Computed values

BiTeS (C2/m), (001) surface, 22.5 Å film by r2SCAN -> VBM depth below vacuum 4.6 eV
fcc Au, Ru_Au, 1-in-27 replacement by LDA -> DOS near E_F (about ±0.4 eV) 0.451 states/eV per atom
Ba2InTaO6 (Fm-3m), Sc substituting for Ba, 1 in 8 by PBEsol -> lattice parameter along the a axis 8.256 Å, relative variation of the volume per atom -0.534 %
Ag₂Li₂P₂Sr (R-3m, #166), Si_P, 1-in-8 replacement by r2SCAN -> lattice parameter along the a axis 4.352 Å, c lattice constant 23.87 Å, mean dopant-site bond length (CN = 10) 2.836 Å, relative variation of the volume per atom 0.715 %
C₄MoTa₂W (P3m1, #156) by r2SCAN -> DOS near E_F (about ±0.4 eV) 0.465 states/eV per atom
Hf₄N₄Nb (I4/m, #87), Hᵢ⁰, relative to the pure elements, supercell of 36 atoms by r2SCAN -> defect formation energy -0.5 eV
AuCuPd₃ (001) (C2/c, #15), slab thickness = 6.7 Å by BLYP -> work function Φ 4.9 eV
CGe₄ (P-1, #2), In_Ge (site 4 of 4), 1-in-24 replacement by HSE06 -> substitution energy 1.1 eV
S₃SeZr₂, Cl_S (site 1 of 3) in a sheet, 1-in-18 replacement by r2SCAN+D3(BJ)-ATM (remark: doubtful) -> work function Φ 5.1 eV
HfTi₃Zn₈ (P3m1, #156), Zn_Ti⁰ (next to 4 Ti and 12 Zn), relative to the pure elements, supercell of 36 atoms by SevenNet-0 (machine-learned potential) -> defect formation energy 0.3 eV
GaIr₃Si₄Y₂ (C222, #21), Pb_Si (site 3 of 3), 1-in-12 replacement by r2SCAN+rVV10 -> DOS near E_F (about ±0.4 eV) 0.426 states/eV per atom
C₄TaTi₄ (I4/m, #87), Hᵢ⁰, 36-atom supercell by PBEsol -> DOS near E_F (about ±0.4 eV) 0.369 states/eV per atom